Computed values

crystal	symmetry	theory	compression modulus [GPa]	experimental value
HfNb₅C₄	C2/m	r2SCAN	234	-
Ta₃Al₂C	P4₁32	r2SCAN	219	-
orthorhombic barium metaniobate	C222₁	r2SCAN	97	-
Sr₄Sn₃O₁₀	I4/mmm	r2SCAN+rVV10	151	-
perovskite gadolinium manganite	-	r2SCAN+U	165	bulk modulus = 190 GPa (orthorhombic distorted perovskite, powder, 298 K, Birch-Murnaghan fit, synchrotron high-pressure XRD)
pyrochlore lutetium titanate	Fd3̄m	r2SCAN	211	-
Pd₂AgGa	P4/mmm	r2SCAN	145	-
Pd₄In₃	R3̄	r2SCAN	126	-